At the DFT (LDA) level, the (11-20) surface of Ag3Cu in P-6m2 (7.0 Å film) (remark: doubtful: it includes the strain energy of another functional's geometry) shows a γ$_{surf}$ of 1.3 J m⁻².
At the DFT-HSE06 level, Ni$_{4}$Pt$_{2}$Pd$_{2}$Co in Imm2 shows a net magnetization of 0.8 Bohr magnetons per atom.
At the DFT-HSE06 level, the (110) surface of GaPt$_{4}$Sc$_{5}$ in P4/mmm (thickness t = 9.3 Å) shows a computed band gap E$_{g}$ of 0.0 eV.
At the r2SCAN+rVV10 level, Y8SiBi3Te4 in R-3m shows a DOS within ~0.4 eV of E$_{F}$ of 0.346 states/eV per atom.
According to mTASK, a neutral Se interstitial in Al2Se5 in C2/m (35-atom cell) has a computed widest DOS gap near the Fermi level E$_{F}$ of 1.311 eV and a computed energy gap between occupied and unoccupied states of 1.311 eV.
At the DFT-HSE06 level, the (100) surface of NiNb$_{2}$Ge$_{2}$ in C2/m (thickness t = 8.6 Å) (remark: doubtful: it includes the strain energy of another functional's geometry) shows a γ$_{surf}$ of 2.1 J m⁻².
According to DFT-HSE06, a neutral As interstitial in InGa3N2As2 in Pm (32-atom cell, from the pure elements) (remark: doubtful: it includes the strain energy of another functional's geometry) has an energy of formation of 1.6 eV.
According to HSE06+D3, a sheet of Te2As2S in R-3m (3 layers) has a cleavage energy E$_{cl}$ of 0.3 J m⁻².